First-principles data

r²SCAN molecular dynamics predicts that the recoil ejection of Cu from the surface of F/Cu(111) at a coverage of 1.5 atoms/nm² (kick along the outward normal to the Cu atom, which has 9 Cu-Cu and 1 Cu-F bonds to the surface and lies 1.40 Å below the highest atom, 0.66 nm² cell at 0 K) (remark: this method missed its lab check on differences between elements' cohesive energies; may be off, as the trajectory didn't conserve energy well; it probably has to squeeze past another atom; from the kinematics of one elastic head-on hit from behind, so not a sputtering threshold) has a lowest helium ion kinetic energy that can impart the threshold recoil of 25.5 eV, a lowest neon ion kinetic energy that can impart the threshold recoil of 7.77 eV, a lowest argon ion kinetic energy that can impart the threshold recoil of 6.00 eV, a lowest krypton ion kinetic energy that can impart the threshold recoil of 5.80 eV, a lowest xenon ion kinetic energy that can impart the threshold recoil of 6.47 eV and an electron beam energy at the knock-on threshold of 144 keV.